Simulation summary

## β-Si3N4(0001) with NH2 and NH coverages of 6.0 and 6.0 nm⁻², band of the antisymmetric C-H stretch of CH3 bonded to N (the higher in wavenumber of 2 such; 2 modes per cell) at the reacting site after the step N-Hf(NH2)(NMe2)2* + NH3 → N-Hf(NH2)2(NMe2)* + HNMe2 (earlier: Hf(NMe2)4 binds at N-H and loses NMe2 as HNMe2, then NH3 replaces the grafted group's NMe2 with NH2, releasing HNMe2), simulation cell of 1.5 nm²
r2SCAN+rVV10 results
remark: not checked against measurements; the product may have lower forms
infrared intensity (per cell, field normal to the surface): 8.2 km/mol